TaMoN2 [P-6m2, #187], (11-20) surface plane, 7.2 Å thick by BEEF-vdW -> D(E) averaged from about 0.2 eV below to about 0.2 eV above E_F 0.563 states/eV per atom
LaPd2SbP [P4/nmm, #129], (1 0 0) surface plane, 6.7 Å thick by DFT (PBEsol) (remark: doubtful) -> D(E) averaged from about 0.2 eV below to about 0.2 eV above E_F 0.465 states/eV per atom
Sc2NiAg [P4/mmm], (110) surface, 9.0 Å film by r2SCAN+rVV10 -> D(E) averaged from about 0.2 eV below to about 0.2 eV above E_F 0.833 states/eV per atom
WTi3O8 [Immm, #71], (0 1 0) surface plane, 9.8 Å thick by DFT-LDA -> D(E) averaged from about 0.2 eV below to about 0.2 eV above E_F 0.499 states/eV per atom, spin polarization near the Fermi level 6.46 %, maximum local spin moment 0.549 μB
V3PdCu [I4mm, #107], (1 1 0) surface plane, 6.4 Å thick by HSE06 hybrid DFT -> D(E) averaged from about 0.2 eV below to about 0.2 eV above E_F 0.617 states/eV per atom
YGe3 [Cmcm, #63] by HISS -> D(E) averaged from about 0.2 eV below to about 0.2 eV above E_F 0.249 states/eV per atom
monoclinic NiTi by MGGAC -> D(E) averaged from about 0.2 eV below to about 0.2 eV above E_F 0.519 states/eV per atom, avg. Fermi velocity v_F 2.612 10⁵ m/s
YRh2GaSi [P4/nmm, #129] by DFT (PBEsol) -> D(E) averaged from about 0.2 eV below to about 0.2 eV above E_F 0.613 states/eV per atom, polycrystalline shear modulus in the Voigt-Reuss-Hill approximation 45.37 GPa, polycrystalline Young's modulus (Hill) 124.2 GPa, C11 198.3 GPa, C12 138.6 GPa, C13 135.8 GPa